Computed values

According to RPBE on rescaled r²SCAN geometries, an additional O atom in a-Hf41Si11N48 (mean across simulation boxes, uncorrected for zero-point motion) (remark: not checked against measurements; a most stable site has a host atom moved to another place, and a lower one may have been missed; a learned potential made the glass) has an E_sol (most stable site, per atom, vs. triplet O2 gas) of -4.53 eV.
At the PBEsol on rescaled r²SCAN geometries level, an additional Cl atom in a-W36Si14N50 (in one cell, at the most stable site, with nearby atoms Si 2.12, W 2.53, W 3.14 Å away, without zero-point energy) (remark: not checked against measurements; a site's energy may be too low, if the glass itself settled; a cell of the glass isn't fully settled; a most stable site has a host atom moved to another place, and a lower one may have been missed; a learned potential made the glass) shows an absorption energy per atom at the most stable site relative to Cl2 gas of -0.90 eV.